formula	space group	functional	result
CaMgSe2	R-3m	SevenNet-l3i5 (machine-learned potential)	stiffness matrix element C44 28.96 GPa; Poisson's ratio from the Hill-averaged bulk and shear moduli 0.275; longitudinal acoustic velocity (polycrystalline average) 4.857 km/s; shear sound speed (polycrystalline) 2.707 km/s; Debye temperature from elastic constants 312.6 K
rhombohedral ZnIn₄As₄Se	R3m	PBEsol	stiffness matrix element C44 22.66 GPa; Poisson's ratio from the Hill-averaged bulk and shear moduli 0.301; longitudinal acoustic velocity (polycrystalline average) 4.038 km/s; shear sound speed (polycrystalline) 2.155 km/s; Debye temperature from elastic constants 238.4 K
tetragonal SrB₂C₂	P4/mbm	PBEsol	stiffness matrix element C44 57.39 GPa; Poisson's ratio from the Hill-averaged bulk and shear moduli 0.215; longitudinal acoustic velocity (polycrystalline average) 8.260 km/s; shear sound speed (polycrystalline) 4.976 km/s; Debye temperature from elastic constants 722.5 K
tetragonal SnPbGe₂	P4̄m2	PET-OMAD-S (machine-learned potential)	stiffness matrix element C44 22.16 GPa; Poisson's ratio from the Hill-averaged bulk and shear moduli 0.325; longitudinal acoustic velocity (polycrystalline average) 3.200 km/s; shear sound speed (polycrystalline) 1.628 km/s; Debye temperature from elastic constants 174.7 K
MnFe2Al3	P4/mmm	PET-OMat-S (machine-learned potential)	stiffness matrix element C44 130.2 GPa; Poisson's ratio from the Hill-averaged bulk and shear moduli 0.277; longitudinal acoustic velocity (polycrystalline average) 6.849 km/s; shear sound speed (polycrystalline) 3.804 km/s; Debye temperature from elastic constants 548.2 K
Ta3Nb2Zn	P4/mmm	SevenNet-l3i5 (machine-learned potential)	stiffness matrix element C44 32.86 GPa; Poisson's ratio from the Hill-averaged bulk and shear moduli 0.428; longitudinal acoustic velocity (polycrystalline average) 4.145 km/s; shear sound speed (polycrystalline) 1.469 km/s; Debye temperature from elastic constants 190.3 K
AlB4P5	R3m	PET-OMat-S (machine-learned potential)	stiffness matrix element C44 86.90 GPa; Poisson's ratio from the Hill-averaged bulk and shear moduli 0.185; empirical-model Hv 14.96 GPa; longitudinal acoustic velocity (polycrystalline average) 9.526 km/s; shear sound speed (polycrystalline) 5.922 km/s; Debye temperature from elastic constants 821.6 K
SrCa2O3	P-3m1	PET-OMat-S+D3(BJ) (machine-learned potential)	stiffness matrix element C44 74.85 GPa; Poisson's ratio from the Hill-averaged bulk and shear moduli 0.220; longitudinal acoustic velocity (polycrystalline average) 6.957 km/s; shear sound speed (polycrystalline) 4.168 km/s; Debye temperature from elastic constants 558.6 K
MoAu3	P63/mmc	PET-OMat-S (machine-learned potential)	stiffness matrix element C44 52.04 GPa; Poisson's ratio from the Hill-averaged bulk and shear moduli 0.390; longitudinal acoustic velocity (polycrystalline average) 3.521 km/s; shear sound speed (polycrystalline) 1.496 km/s; Debye temperature from elastic constants 194.2 K
trigonal Pd₂AgSn₂	P3̄m1	PET-OMat-S (machine-learned potential)	stiffness matrix element C44 27.34 GPa; Poisson's ratio from the Hill-averaged bulk and shear moduli 0.381; longitudinal acoustic velocity (polycrystalline average) 3.691 km/s; shear sound speed (polycrystalline) 1.620 km/s; Debye temperature from elastic constants 199.4 K
rhombohedral In₅PAs₄	R3m	PET-OMAD-S+D3(BJ) (machine-learned potential)	stiffness matrix element C44 22.08 GPa; Poisson's ratio from the Hill-averaged bulk and shear moduli 0.312; empirical-model Hv 3.929 GPa; longitudinal acoustic velocity (polycrystalline average) 4.120 km/s; shear sound speed (polycrystalline) 2.155 km/s; Debye temperature from elastic constants 239.8 K
rhombohedral KNa₂P	R3m	PBEsol	stiffness matrix element C44 4.84 GPa; Poisson's ratio from the Hill-averaged bulk and shear moduli 0.246; longitudinal acoustic velocity (polycrystalline average) 4.147 km/s; shear sound speed (polycrystalline) 2.408 km/s; Debye temperature from elastic constants 257.3 K
InGa2B2P5	R3m	PET-OMAD-S (machine-learned potential)	stiffness matrix element C44 49.59 GPa; Poisson's ratio from the Hill-averaged bulk and shear moduli 0.267; empirical-model Hv 7.852 GPa; longitudinal acoustic velocity (polycrystalline average) 6.295 km/s; shear sound speed (polycrystalline) 3.551 km/s; Debye temperature from elastic constants 454.3 K
RbCdIrBr6	P312	MACE-MPA-0+D3(BJ) (machine-learned potential)	stiffness matrix element C44 6.49 GPa; largest normal-mode wavenumber at the simulation cell's Brillouin-zone center 213.5 1/cm; Poisson's ratio from the Hill-averaged bulk and shear moduli 0.309; longitudinal acoustic velocity (polycrystalline average) 2.228 km/s; shear sound speed (polycrystalline) 1.172 km/s; Debye temperature from elastic constants 119.7 K
CsNaCd2As2	P-3m1	PBEsol	stiffness matrix element C44 16.35 GPa; Poisson's ratio from the Hill-averaged bulk and shear moduli 0.274; longitudinal acoustic velocity (polycrystalline average) 3.142 km/s; shear sound speed (polycrystalline) 1.752 km/s; Debye temperature from elastic constants 193.0 K
tetragonal CuGa₃P₂Te₂	P4̄m2	MACE-MPA-0 (machine-learned potential)	stiffness matrix element C44 36.14 GPa; Poisson's ratio from the Hill-averaged bulk and shear moduli 0.297; longitudinal acoustic velocity (polycrystalline average) 4.430 km/s; shear sound speed (polycrystalline) 2.379 km/s; Debye temperature from elastic constants 272.9 K